Relaxed structures from a DFT study of the gas-phase protolysis RhCp(CO)2 + HBr → RhBr(CO)2 + CpH

They can include metastable forms and fragments. Learned potentials proposed many of the starting structures.

The products' complex (1 Br, 7 C, 6 H, 2 O and 1 Rh atoms, singlet), relaxed in ωB97X-D3(BJ):
17
pbc="F F F"
Rh 0.451 -0.558 -1.416
C -1.438 -0.262 1.186
H -2.189 -1.016 1.43
C -0.504 0.242 2.017
H -0.344 -0.045 3.058
C 0.337 1.257 1.292
H 0.192 2.266 1.721
C -0.221 1.234 -0.11
H -0.009 1.997 -0.862
C -1.292 0.365 -0.143
H -2.028 0.299 -0.947
C 1.352 -1.642 -2.676
O 1.883 -2.275 -3.453
C 1.206 -1.467 0.027
O 1.682 -2.03 0.898
Br -0.496 0.58 -3.373
H 1.42 1.055 1.352
